{"formula": "Sc2Zn2Al", "sg": "P4/mbm", "case": "(100) surface, 6.7 Å film", "xc": "SG4", "remark": "doubtful", "density of electronic states g(E) within roughly 0.2 eV on either side of the Fermi level [states/eV per atom]": 0.984}
{"formula": "Ti4Ni2O", "sg": "Fd-3m", "case": "F substituting for O, 1 in 4", "xc": "PBEsol+DMFT", "maximum PM-phase persistent d-shell moment [μB]": 0.398, "maximum instantaneous local moment of a d shell [μB]": 1.661}